Calculated properties

Q: What does r2SCAN give for the Cr-Mn-Ni compound CrMn₃Ni₂ [Amm2, #38] (remark: doubtful: it includes the strain energy of another functional's geometry)?
A: The energy of mixing from CrNi5 and CrMn5 in the Amm2 structure is 3.454 meV/atom.